First-principles data

gas-phase dissociative ionization e⁻ + Si(OtBu)2 → Si(OtBu) + OtBu⁺ (rearranged) + 2 e⁻
functional: r²SCAN-D4//ωB97X-D3(BJ)
remark: not checked against measurements
reaction threshold energy from thermochemistry at 0 K: 10.48 eV

Cl⁺ fragment ion production via e⁻ + Al(GeH3)Cl2 → Al(GeH3)Cl + Cl⁺ + 2e⁻ in the gas phase
functional: r²SCAN-D4//ωB97X-D3(BJ)
remark: not checked against measurements
reaction threshold energy from thermochemistry at 0 K: 17.93 eV

the gas-phase dissociative electron attachment e⁻ + cod → C8H11 (SMILES [CH]1/C=C\CC/C=C\C1) + H⁻, parent molecule: 1,5-cyclooctadiene
functional: r²SCAN-D4//ωB97X-D3(BJ)
remark: not checked against measurements
reaction threshold energy from thermochemistry at 0 K: 2.62 eV

fragmentation of an isolated Mo(CO)(NO) molecule into Mo(CO)⁻ and NO upon electron attachment
functional: r²SCAN-D4//ωB97X-D3(BJ)
remark: not checked against measurements; a ground state's spin is unsure
reaction threshold energy from thermochemistry at 0 K: 2.50 eV